Relaxed structures from a DFT study of an ordered alloy with Cu on 1 of 16 Ru sites in Ru (P63/mmc); neutral Ru15Cu cell of symmetry P-6m2, in tension along [0001]

They can include metastable forms, forms that only their symmetry keeps from distorting, and reference structures, such as a clean host or a free molecule. Many lattices were held, and may come from another functional.

The crystal with its guest (Ru15Cu), relaxed in r2SCAN with the lattice free:
{"group": "P-6m2", "cell": {"a": 5.399, "c": 8.505}, "sites": [["Cu", "1e", "2/3", "1/3", 0], ["Ru", "1f", "2/3", "1/3", 0.5], ["Ru", "2h", "1/3", "2/3", 0.2503], ["Ru", "3j", 0.1668, 0.3336, 0], ["Ru", "3k", 0.1667, 0.3334, 0.5], ["Ru", "6n", 0.3367, 0.1684, 0.2516]]}

The crystal with its guest (Ru15Cu), relaxed in r2SCAN with its tensile strain held at 1% and its other strains free:
{"group": "P-6m2", "cell": {"a": 5.386, "c": 8.59}, "sites": [["Cu", "1a", 0, 0, 0], ["Ru", "1b", 0, 0, 0.5], ["Ru", "2i", "2/3", "1/3", 0.2503], ["Ru", "3j", 0.5001, 0.0002, 0], ["Ru", "3k", 0.5001, 0.0002, 0.5], ["Ru", "6n", 0.1651, 0.3302, 0.2522]]}

The crystal with its guest (Ru15Cu), relaxed in r2SCAN with its tensile strain held at 2.5% and its other strains free:
{"group": "P-6m2", "cell": {"a": 5.368, "c": 8.717}, "sites": [["Cu", "1e", "2/3", "1/3", 0], ["Ru", "1f", "2/3", "1/3", 0.5], ["Ru", "2h", "1/3", "2/3", 0.2501], ["Ru", "3j", 0.1667, 0.3334, 0], ["Ru", "3k", 0.167, 0.334, 0.5], ["Ru", "6n", 0.3361, 0.168, 0.2531]]}

The crystal with its guest (Ru15Cu), relaxed in r2SCAN with its tensile strain held at 5% and its other strains free:
{"group": "P-6m2", "cell": {"a": 5.341, "c": 8.93}, "sites": [["Cu", "1a", 0, 0, 0], ["Ru", "1b", 0, 0, 0.5], ["Ru", "2i", "2/3", "1/3", 0.2492], ["Ru", "3j", 0.0006, 0.5003, 0], ["Ru", "3k", 0.5006, 0.0012, 0.5], ["Ru", "6n", 0.1656, 0.3312, 0.2551]]}

The crystal with its guest (Ru15Cu), relaxed in r2SCAN with its tensile strain held at 7.5% and its other strains free:
{"group": "P-6m2", "cell": {"a": 5.317, "c": 9.143}, "sites": [["Cu", "1a", 0, 0, 0], ["Ru", "1b", 0, 0, 0.5], ["Ru", "2i", "2/3", "1/3", 0.2463], ["Ru", "3j", 0.0017, 0.5009, 0], ["Ru", "3k", 0.501, 0.002, 0.5], ["Ru", "6n", 0.1659, 0.3319, 0.2584]]}

The crystal with its guest (Ru15Cu), relaxed in r2SCAN with its tensile strain held at 10% and its other strains free:
{"group": "P-6m2", "cell": {"a": 5.293, "c": 9.355}, "sites": [["Cu", "1a", 0, 0, 0], ["Ru", "1b", 0, 0, 0.5], ["Ru", "2i", "2/3", "1/3", 0.2346], ["Ru", "3j", 0.0041, 0.5021, 0], ["Ru", "3k", 0.5023, 0.0046, 0.5], ["Ru", "6n", 0.1661, 0.3321, 0.2642]]}

The crystal with its guest (Ru15Cu), relaxed in r2SCAN with its tensile strain held at 8.75% and its other strains free:
{"group": "P-6m2", "cell": {"a": 5.305, "c": 9.249}, "sites": [["Cu", "1a", 0, 0, 0], ["Ru", "1b", 0, 0, 0.5], ["Ru", "2i", "2/3", "1/3", 0.2407], ["Ru", "3j", 0.003, 0.5015, 0], ["Ru", "3k", 0.5016, 0.0032, 0.5], ["Ru", "6n", 0.166, 0.3319, 0.2608]]}

The crystal with its guest (Ru15Cu), relaxed in r2SCAN with its tensile strain held at 15% and its other strains free:
{"group": "P-6m2", "cell": {"a": 5.244, "c": 9.781}, "sites": [["Cu", "1a", 0, 0, 0], ["Ru", "1b", 0, 0, 0.5], ["Ru", "2i", "2/3", "1/3", 0.2196], ["Ru", "3j", 0.0077, 0.5038, 0], ["Ru", "3k", 0.5042, 0.0084, 0.5], ["Ru", "6n", 0.1656, 0.3312, 0.2737]]}

The crystal with its guest (Ru15Cu), relaxed in r2SCAN with its tensile strain held at 17.5% and its other strains free:
{"group": "P-6m2", "cell": {"a": 5.223, "c": 9.993}, "sites": [["Cu", "1a", 0, 0, 0], ["Ru", "1b", 0, 0, 0.5], ["Ru", "2i", "2/3", "1/3", 0.2162], ["Ru", "3j", 0.0075, 0.5038, 0], ["Ru", "3k", 0.5048, 0.0096, 0.5], ["Ru", "6n", 0.1655, 0.331, 0.2781]]}

The crystal with its guest (Ru15Cu), relaxed in r2SCAN with its tensile strain held at 12.5% and its other strains free:
{"group": "P-6m2", "cell": {"a": 5.267, "c": 9.568}, "sites": [["Cu", "1a", 0, 0, 0], ["Ru", "1b", 0, 0, 0.5], ["Ru", "2i", "2/3", "1/3", 0.2253], ["Ru", "3j", 0.0063, 0.5032, 0], ["Ru", "3k", 0.5033, 0.0065, 0.5], ["Ru", "6n", 0.1659, 0.3318, 0.2688]]}

The crystal with its guest (Ru15Cu), relaxed in PBEsol with the lattice free:
{"group": "P-6m2", "cell": {"a": 5.374, "c": 8.479}, "sites": [["Cu", "1e", "2/3", "1/3", 0], ["Ru", "1f", "2/3", "1/3", 0.5], ["Ru", "2h", "1/3", "2/3", 0.2503], ["Ru", "3j", 0.1668, 0.3336, 0], ["Ru", "3k", 0.1667, 0.3333, 0.5], ["Ru", "6n", 0.3364, 0.1682, 0.2516]]}

The crystal with its guest (Ru15Cu), relaxed in PBEsol with its tensile strain held at 1% and its other strains free:
{"group": "P-6m2", "cell": {"a": 5.361, "c": 8.564}, "sites": [["Cu", "1e", "2/3", "1/3", 0], ["Ru", "1f", "2/3", "1/3", 0.5], ["Ru", "2h", "1/3", "2/3", 0.2502], ["Ru", "3j", 0.1668, 0.3335, 0], ["Ru", "3k", 0.1668, 0.3336, 0.5], ["Ru", "6n", 0.3361, 0.1681, 0.2521]]}

The crystal with its guest (Ru15Cu), relaxed in PBEsol with its tensile strain held at 2.5% and its other strains free:
{"group": "P-6m2", "cell": {"a": 5.343, "c": 8.691}, "sites": [["Cu", "1e", "2/3", "1/3", 0], ["Ru", "1f", "2/3", "1/3", 0.5], ["Ru", "2h", "1/3", "2/3", 0.25], ["Ru", "3j", 0.1667, 0.3333, 0], ["Ru", "3k", 0.167, 0.3339, 0.5], ["Ru", "6n", 0.3357, 0.1678, 0.2529]]}

The crystal with its guest (Ru15Cu), relaxed in PBEsol with its tensile strain held at 5% and its other strains free:
{"group": "P-6m2", "cell": {"a": 5.317, "c": 8.903}, "sites": [["Cu", "1e", "2/3", "1/3", 0], ["Ru", "1f", "2/3", "1/3", 0.5], ["Ru", "2h", "1/3", "2/3", 0.2493], ["Ru", "3j", 0.1664, 0.3328, 0], ["Ru", "3k", 0.1672, 0.3344, 0.5], ["Ru", "6n", 0.3351, 0.1675, 0.2548]]}

The crystal with its guest (Ru15Cu), relaxed in PBEsol with its tensile strain held at 7.5% and its other strains free:
{"group": "P-6m2", "cell": {"a": 5.293, "c": 9.115}, "sites": [["Cu", "1e", "2/3", "1/3", 0], ["Ru", "1f", "2/3", "1/3", 0.5], ["Ru", "2h", "1/3", "2/3", 0.2473], ["Ru", "3j", 0.166, 0.3319, 0], ["Ru", "3k", 0.1675, 0.335, 0.5], ["Ru", "6n", 0.3344, 0.1672, 0.2576]]}

The crystal with its guest (Ru15Cu), relaxed in PBEsol with its tensile strain held at 10% and its other strains free:
{"group": "P-6m2", "cell": {"a": 5.269, "c": 9.327}, "sites": [["Cu", "1e", "2/3", "1/3", 0], ["Ru", "1f", "2/3", "1/3", 0.5], ["Ru", "2h", "1/3", "2/3", 0.2372], ["Ru", "3j", 0.165, 0.33, 0], ["Ru", "3k", 0.1684, 0.3368, 0.5], ["Ru", "6n", 0.334, 0.167, 0.2627]]}

The crystal with its guest (Ru15Cu), relaxed in PBEsol with its tensile strain held at 15% and its other strains free:
{"group": "P-6m2", "cell": {"a": 5.22, "c": 9.751}, "sites": [["Cu", "1e", "2/3", "1/3", 0], ["Ru", "1f", "2/3", "1/3", 0.5], ["Ru", "2h", "1/3", "2/3", 0.2217], ["Ru", "3j", 0.1635, 0.327, 0], ["Ru", "3k", 0.1694, 0.3389, 0.5], ["Ru", "6n", 0.3343, 0.1672, 0.2713]]}

The crystal with its guest (Ru15Cu), relaxed in PBEsol with its tensile strain held at 17.5% and its other strains free:
{"group": "P-6m2", "cell": {"a": 5.197, "c": 9.963}, "sites": [["Cu", "1e", "2/3", "1/3", 0], ["Ru", "1f", "2/3", "1/3", 0.5], ["Ru", "2h", "1/3", "2/3", 0.2174], ["Ru", "3j", 0.1634, 0.3268, 0], ["Ru", "3k", 0.17, 0.34, 0.5], ["Ru", "6n", 0.3347, 0.1674, 0.2757]]}

The crystal with its guest (Ru15Cu), relaxed in PBEsol with its tensile strain held at 12.5% and its other strains free:
{"group": "P-6m2", "cell": {"a": 5.244, "c": 9.539}, "sites": [["Cu", "1e", "2/3", "1/3", 0], ["Ru", "1f", "2/3", "1/3", 0.5], ["Ru", "2h", "1/3", "2/3", 0.2275], ["Ru", "3j", 0.164, 0.328, 0], ["Ru", "3k", 0.169, 0.338, 0.5], ["Ru", "6n", 0.3343, 0.1671, 0.267]]}

The crystal with its guest (Ru15Cu), relaxed in RPBE with the lattice free:
{"group": "P-6m2", "cell": {"a": 5.463, "c": 8.613}, "sites": [["Cu", "1a", 0, 0, 0], ["Ru", "1b", 0, 0, 0.5], ["Ru", "2i", "2/3", "1/3", 0.2502], ["Ru", "3j", 0.5001, 0.0001, 0], ["Ru", "3k", 0.5002, 0.0003, 0.5], ["Ru", "6n", 0.1653, 0.3305, 0.2521]]}

The crystal with its guest (Ru15Cu), relaxed in RPBE with its tensile strain held at 1% and its other strains free:
{"group": "P-6m2", "cell": {"a": 5.45, "c": 8.699}, "sites": [["Cu", "1a", 0, 0, 0], ["Ru", "1b", 0, 0, 0.5], ["Ru", "2i", "2/3", "1/3", 0.2501], ["Ru", "3j", 0.5, 0.0001, 0], ["Ru", "3k", 0.5003, 0.0005, 0.5], ["Ru", "6n", 0.1654, 0.3307, 0.2527]]}

The crystal with its guest (Ru15Cu), relaxed in RPBE with its tensile strain held at 2.5% and its other strains free:
{"group": "P-6m2", "cell": {"a": 5.432, "c": 8.828}, "sites": [["Cu", "1a", 0, 0, 0], ["Ru", "1b", 0, 0, 0.5], ["Ru", "2i", "2/3", "1/3", 0.2499], ["Ru", "3j", 0.0002, 0.5001, 0], ["Ru", "3k", 0.5005, 0.001, 0.5], ["Ru", "6n", 0.1656, 0.3312, 0.2536]]}

The crystal with its guest (Ru15Cu), relaxed in RPBE with its tensile strain held at 5% and its other strains free:
{"group": "P-6m2", "cell": {"a": 5.407, "c": 9.044}, "sites": [["Cu", "1e", "2/3", "1/3", 0], ["Ru", "1f", "2/3", "1/3", 0.5], ["Ru", "2h", "1/3", "2/3", 0.2492], ["Ru", "3j", 0.1663, 0.3326, 0], ["Ru", "3k", 0.1674, 0.3349, 0.5], ["Ru", "6n", 0.3348, 0.1674, 0.2557]]}

The crystal with its guest (Ru15Cu), relaxed in RPBE with its tensile strain held at 7.5% and its other strains free:
{"group": "P-6m2", "cell": {"a": 5.383, "c": 9.259}, "sites": [["Cu", "1a", 0, 0, 0], ["Ru", "1b", 0, 0, 0.5], ["Ru", "2i", "2/3", "1/3", 0.2457], ["Ru", "3j", 0.0019, 0.501, 0], ["Ru", "3k", 0.5012, 0.0024, 0.5], ["Ru", "6n", 0.1662, 0.3325, 0.2593]]}

The crystal with its guest (Ru15Cu), relaxed in RPBE with its tensile strain held at 10% and its other strains free:
{"group": "P-6m2", "cell": {"a": 5.36, "c": 9.474}, "sites": [["Cu", "1a", 0, 0, 0], ["Ru", "1b", 0, 0, 0.5], ["Ru", "2i", "2/3", "1/3", 0.2363], ["Ru", "3j", 0.0037, 0.5019, 0], ["Ru", "3k", 0.5021, 0.0042, 0.5], ["Ru", "6n", 0.1663, 0.3325, 0.2644]]}

The crystal with its guest (Ru15Cu), relaxed in RPBE with its tensile strain held at 17.5% and its other strains free:
{"group": "P-6m2", "cell": {"a": 5.288, "c": 10.12}, "sites": [["Cu", "1a", 0, 0, 0], ["Ru", "1b", 0, 0, 0.5], ["Ru", "2i", "2/3", "1/3", 0.2167], ["Ru", "3j", 0.0069, 0.5035, 0], ["Ru", "3k", 0.5043, 0.0086, 0.5], ["Ru", "6n", 0.1657, 0.3314, 0.2779]]}

The crystal with its guest (Ru15Cu), relaxed in RPBE with its tensile strain held at 15% and its other strains free:
{"group": "P-6m2", "cell": {"a": 5.31, "c": 9.905}, "sites": [["Cu", "1e", "2/3", "1/3", 0], ["Ru", "1f", "2/3", "1/3", 0.5], ["Ru", "2h", "1/3", "2/3", 0.2207], ["Ru", "3j", 0.1632, 0.3264, 0], ["Ru", "3k", 0.1704, 0.3408, 0.5], ["Ru", "6n", 0.3349, 0.1674, 0.2735]]}

The crystal with its guest (Ru15Cu), relaxed in RPBE with its tensile strain held at 12.5% and its other strains free:
{"group": "P-6m2", "cell": {"a": 5.334, "c": 9.69}, "sites": [["Cu", "1e", "2/3", "1/3", 0], ["Ru", "1f", "2/3", "1/3", 0.5], ["Ru", "2h", "1/3", "2/3", 0.2263], ["Ru", "3j", 0.1637, 0.3273, 0], ["Ru", "3k", 0.1697, 0.3395, 0.5], ["Ru", "6n", 0.3345, 0.1672, 0.2691]]}
